Calculated properties

| Formula | Space group | Theory | Result |
|---|---|---|---|
| Chevrel-phase HgMo6Se8 | - | r2SCAN | mean atomic volume 21.5 Å³ per atom |
| BaPtIn2 | Cmcm | r2SCAN | ΔHf -0.78 eV/atom |